With r2SCAN+rVV10, we obtain for Fᵢ⁰ in BaTi₂AlO₆ (space group Cm) (30-atom simulation cell, with respect to the elemental phases) (remark: doubtful: it includes the strain energy of another functional's geometry) a formation energy of -1.76 eV.
Calculations on Te(Bi)⁰ (site 3 of 4) in ordered Bi₂S₁.₅Te₁.₅ (space group Cm) (30-atom simulation cell, with respect to the elemental phases) with PBEsol+D3(BJ) (remark: doubtful: it includes the strain energy of another functional's geometry) yield a formation energy of 1.81 eV.
Calculations on v(Sn)⁰ (6-fold site) in SnSTe (space group Imma) (36-atom simulation cell, with respect to the elemental phases) with DFT-PBEsol yield a formation energy of 1.89 eV.
With MACE-MPA-0 (machine-learned potential), we obtain for a neutral Ni-on-Ge antisite (next to 3 Ge, 2 Ni, 1 Pt and 3 Zr) in Zr2PtNiGe4 (space group Pm) (32-atom cell, from the pure elements) (remark: doubtful: it relaxed to a cell whose proportions differ from the given one's by over 8%) a formation energy of 0.99 eV.
With hybrid DFT (HSE06), we obtain for v(Sc)⁰ (site 2 of 2) in MgSc₂HfN₄ (space group P2/m) (32-atom simulation cell, with respect to the elemental phases) (remark: doubtful: it includes the strain energy of another functional's geometry) a formation energy of 11.52 eV.
With rMS-RPBEl, we obtain for Al(La)⁰ in La₂Cu₃ZnAl₄ (space group P4̄m2) (30-atom simulation cell, with respect to the elemental phases) (remark: doubtful: it includes the strain energy of another functional's geometry) a formation energy of 3.13 eV.
With DFT (r2SCAN), we obtain for v(As)⁰ (site 1 of 3) in Ga₆AlAs₇ (space group R3) (42-atom simulation cell, with respect to the elemental phases) (remark: doubtful) a formation energy of 3.95 eV.
With hybrid DFT (HSE06), we obtain for v(Ge)⁰ (site 5 of 5) in Ge₁₃Si (space group R3) (supercell size: 42 atoms, chemical potential limit: Si-rich) (remark: doubtful: it includes the strain energy of another functional's geometry) a formation energy of 3.60 eV.
Calculations on Si(Cu)⁰ in BaCuSi (space group P2₁3) (24-atom simulation cell, with respect to the elemental phases) with PET-MAD-S 1.6 (machine-learned potential) yield a formation energy of -0.38 eV.
Calculations on v(Sb)⁰ in Sn₃Sb₄ (space group P4̄3m) (supercell size: 28 atoms, chemical potential limit: Sb-rich) with DFT (r2SCAN) (remark: doubtful: it includes the strain energy of another functional's geometry) yield a formation energy of 1.10 eV.
Calculations on v(Ge)⁰ (site 2 of 2) in Y₂Ge (space group P31m) (supercell size: 27 atoms, chemical potential limit: Y-rich) with PET-OMat-S (machine-learned potential) yield a formation energy of 0.96 eV.
Calculations on v(Cl)⁰ in La₂CN₃Cl (space group Cmmm) (28-atom simulation cell, with respect to the elemental phases) with DFT (r2SCAN) yield a formation energy of 4.76 eV.
With DFT (r2SCAN), we obtain for Sb(Pd)⁰ (next to 3 Mg, 7 Pd and 2 Sb) in MgPd₄Sb (space group C2/m) (36-atom simulation cell, with respect to the elemental phases) (remark: doubtful: it includes the strain energy of another functional's geometry) a formation energy of 0.78 eV.
With DFT-PBEsol, we obtain for a neutral Ca interstitial in Ba2CaAu (space group P4/mmm) (32-atom cell, from the pure elements) a formation energy of 1.51 eV.
Calculations on v(Pd)⁰ (12-fold site) in SrPd₃P (space group C2/m) (30-atom simulation cell, with respect to the elemental phases) with DFT-PBEsol yield a formation energy of 1.50 eV.
With DFT (r2SCAN), we obtain for a neutral Te-on-Hg antisite (next to 4 Se) in MgHg3Se2Te2 (space group Pmm2) (32-atom cell, from the pure elements) a formation energy of 1.49 eV.
With hybrid DFT (HSE06), we obtain for v(Cu)⁰ (site 3 of 5) in LaCu₁₀In (space group Pmmm) (24-atom simulation cell, with respect to the elemental phases) (remark: doubtful: it includes the strain energy of another functional's geometry) a formation energy of 0.63 eV.
Calculations on a neutral Rb-on-K antisite in RbKCd2As2 (space group P4mm) (24-atom cell, from the pure elements) with DFT-PBEsol yield a formation energy of 0.04 eV.
With hybrid DFT (HSE06), we obtain for a neutral Nb vacancy in NbVP (space group P31m) (27-atom cell, from the pure elements) (remark: doubtful: it includes the strain energy of another functional's geometry) a formation energy of 3.36 eV.
With HSE06+D3(BJ), we obtain for Cd(Sn)⁰ in CdSnZnO₃ (space group P2₁/m) (24-atom simulation cell, with respect to the elemental phases) (remark: doubtful: it includes the strain energy of another functional's geometry) a formation energy of 1.67 eV.
Calculations on v(Ti)⁰ (site 1 of 3) in Ti₃Ta₂NbRu₆ (space group P4mm) (24-atom simulation cell, with respect to the elemental phases) with r2SCAN+rVV10 (remark: doubtful: it includes the strain energy of another functional's geometry) yield a formation energy of 2.29 eV.
With hybrid DFT (HSE06), we obtain for a neutral Ba vacancy (next to 4 Ga and 8 Pt) in Ba2Pt3Ga (space group Pmm2) (24-atom cell, from the pure elements) (remark: doubtful: it includes the strain energy of another functional's geometry) a formation energy of 3.60 eV.
Calculations on Sc(Zn)⁰ (site 2 of 3) in Sc₃Pd₂Zn₇ (space group C2/m) (36-atom simulation cell, with respect to the elemental phases) with DFT (r2SCAN) yield a formation energy of 0.35 eV.
Calculations on Va(Ti)⁰ (next to 10 Si) in Ti₃VGeSi₇ (space group P2) (36-atom simulation cell, with respect to the elemental phases) with DFT-PBEsol yield a formation energy of 4.00 eV.
Calculations on v(C)⁰ (site 3 of 3) in Ti₆C₅O (space group C2/m) (36-atom simulation cell, with respect to the elemental phases) with hybrid DFT (HSE06) (remark: doubtful: it includes the strain energy of another functional's geometry) yield a formation energy of 1.13 eV.
With r2SCAN+SOC, we obtain for a neutral Pt vacancy (site 1 of 3) in Ca2Pt4ZnSi3 (space group P-4m2) (40-atom cell, from the pure elements) (remark: doubtful: it includes the strain energy of another functional's geometry) a formation energy of 1.62 eV.
With r2SCAN+rVV10, we obtain for Ga(Al)⁰ (next to 2 P and 2 Sb) in ordered Ga₀.₆Al₀.₄P₀.₈Sb₀.₂ (space group Imm2) (50-atom simulation cell, with respect to the elemental phases) a formation energy of 0.23 eV.
With r2SCAN+D3(BJ), we obtain for v(Zn)⁰ in CaZnSi (space group P6₃/mmc) (54-atom simulation cell, with respect to the elemental phases) a formation energy of 1.58 eV.
With optB88-vdW, we obtain for v(Sb)⁰ (4-fold site) in LaCuPdSb₂ (space group P4/nmm) (40-atom simulation cell, with respect to the elemental phases) (remark: doubtful: it includes the strain energy of another functional's geometry) a formation energy of 0.07 eV.
With DFT-PBEsol, we obtain for v(Al)⁰ in ordered Sc₀.₅Al₀.₅N (space group Pmc2₁) (32-atom simulation cell, with respect to the elemental phases) a formation energy of 6.90 eV.
With BEEF-vdW, we obtain for Y(Ag)⁰ (site 1 of 3) in YAg₉Bi₂ (space group C2/m) (36-atom simulation cell, with respect to the elemental phases) (remark: doubtful: it includes the strain energy of another functional's geometry) a formation energy of -0.49 eV.
Calculations on a neutral Ga vacancy (2-fold site) in BaCo2Ga9 (space group P6/mmm) (24-atom cell, from the pure elements) with r2SCAN+SOC yield a formation energy of 1.85 eV.